Simulation summary

Al4MgS7 (space group Pmn2_1, #31)
functional: DFT-r2SCAN
Frohlich constant for electrons: 1.41
stabilisation energy of the electron polaron: 57 meV
effective mass of the electron polaron: 0.50 m₀
mean energy of the longitudinal polar phonons: 40 meV

La2O (space group P4/mmm)
functional: DFT-r2SCAN
wavenumber shift per unit pressure of the highest-lying mode: 9.5 cm-1/GPa
γ_i of the highest-frequency mode: 2.47
lowest mode Grüneisen constant from 50 cm-1 upwards: 0.8
bulk modulus: 73 GPa

ZnTeO3 (space group Pbca, #61), 300 K
functional: DFT-r2SCAN
phonon frequency below which 50% of the heat is carried for a grain size of 100 nm: 44 cm⁻¹
phonon frequency below which 90% of the heat is carried for a grain size of 100 nm: 166 cm⁻¹

ZrCuKS3 (space group Cmcm, #63), free carriers (electrons)
functional: r2SCAN with spin–orbit coupling
remark: The undoped crystal's own electrons and holes change the coefficient by 10 μV/K or more up to 10¹⁹ per cm³ at 900 K, and the second set's often at heavier doping and lower temperature too. Those values hang on the gap, and on giving electrons and holes the same relaxation time. r2SCAN usually makes a gap too narrow. HSE06 gives these bands a gap of 1.49 eV
thermoelectric power at 900 K and a carrier density of 1e+18 cm⁻³: -184 μV K⁻¹
thermoelectric power at 900 K and a carrier density of 1e+19 cm⁻³: -501 μV K⁻¹
thermoelectric power at 900 K and a carrier density of 1e+20 cm⁻³: -335 μV K⁻¹
thermoelectric power at 900 K and a carrier density of 1e+21 cm⁻³: -134 μV K⁻¹

YbCsS2 (space group R-3m, #166), 300 K
functional: r2SCAN+rVV10
phononic part of the thermal conductivity: 5.2 W/(m·K)
lattice thermal conductivity without isotope scattering: 5.4 W/(m·K)
lattice thermal conductivity at a grain size of 100 nm: 3.7 W/(m·K)
lattice contribution to the thermal diffusivity: 3.7 mm²/s
isochoric heat capacity per unit volume: 1.41 MJ/(m³ K)
heat-capacity-weighted anharmonic linewidth (% of frequency): 0.95

LaMoO4 (space group P4/nbm)
functional: r2SCAN+U
remark: without LO-TO splitting
top zone-centre optical mode: 789 cm⁻¹

Cd4ZnS5 (space group R3m), at 300 K
functional: DFT-r2SCAN
κ_L,a: 7.7 W/(m·K)
lattice thermal conductivity along the b axis: 7.7 W/(m·K)
phonon thermal conductivity parallel to c: 6.6 W/(m·K)

TiFeLaCaO6 (space group Pc, #7)
functional: r2SCAN+U
one-dimensional rms displacement of Ca atoms at 298 K: 0.085 Å
one-dimensional rms displacement of La atoms at 298 K: 0.074 Å
one-dimensional rms displacement of Fe atoms at 298 K: 0.062 Å
one-dimensional rms displacement of Ti atoms at 298 K: 0.062 Å
one-dimensional rms displacement of O atoms at 298 K: 0.081 Å

8H-SiC (space group P63mc), electrons
functional: HSE06 with spin–orbit coupling
thermoelectric power at 900 K and a carrier density of 1e+18 cm⁻³: -635 μV K⁻¹
thermoelectric power at 900 K and a carrier density of 1e+19 cm⁻³: -437 μV K⁻¹
thermoelectric power at 900 K and a carrier density of 1e+20 cm⁻³: -245 μV K⁻¹
thermoelectric power at 900 K and a carrier density of 1e+21 cm⁻³: -82 μV K⁻¹

GaSrBaGeN (space group P2_1/m, #11), 300 K
functional: r2SCAN+rVV10
intragrain lattice thermal conductivity along a for a grain size of 100 nm: 1.6 W/(m·K)
intragrain lattice thermal conductivity along b for a grain size of 100 nm: 3.4 W/(m·K)
κ_L ∥ c (within one 100 nm grain): 1.4 W/(m·K)

naumannite (Ag2Se)
functional: r2SCAN with spin–orbit coupling
remark: The undoped crystal's own electrons and holes change the coefficient by 10 μV/K or more up to 10²⁰ per cm³ at 300 K, up to 10²⁰ at 600 K and up to 10²¹ at 900 K, and the second set's often at heavier doping and lower temperature too. Those values, of which some even have their sign reversed, hang on the overlap, and on giving electrons and holes the same relaxation time. r2SCAN can close a real gap. HSE06 gives these bands no gap
S (undoped, 300 K): -28 μV K⁻¹
S (undoped, 600 K): -35 μV K⁻¹
S (undoped, 900 K): -37 μV K⁻¹

BeGeSb2 (space group I-42d)
functional: r2SCAN+rVV10 and r2SCAN
square of the largest thickness-shear coupling factor k: 0.0 %
largest thin-film piezoelectric coefficient e_31,f: 0.06 C m⁻²
energy-harvesting figure of merit FOM_max: 0 GPa

half-Heusler SnPtTh, p-type transport
functional: HSE06 with spin–orbit coupling
thermoelectric power at 600 K and a carrier density of 1e+18 cm⁻³: 658 μV K⁻¹
thermoelectric power at 600 K and a carrier density of 1e+19 cm⁻³: 461 μV K⁻¹
thermoelectric power at 600 K and a carrier density of 1e+20 cm⁻³: 271 μV K⁻¹
thermoelectric power at 600 K and a carrier density of 1e+21 cm⁻³: 107 μV K⁻¹

ilmenite AgSbO3
functional: DFT-r2SCAN
maximum polar-mode LO frequency ω_LO: 652 cm⁻¹

Mn2CaP2 (space group P-3m1, #164)
functional: DFT-r2SCAN
highest lattice vibrational frequency: 356 cm⁻¹
phonon band centre: 211 cm⁻¹
Debye temperature from the first moment of the phonon density of states: 405 K
maximum phonon gap width Δω_max: 34 cm⁻¹
ZPE: 39.2 meV atom⁻¹
gravimetric heat capacity at constant volume (298 K): 0.535 kJ/(kg K)

Sn2Pd6As (space group P-62m, #189)
functional: PBEsol with spin–orbit coupling
plasma energy ħω_p along a: 3.8 eV
c-axis plasma frequency: 4.2 eV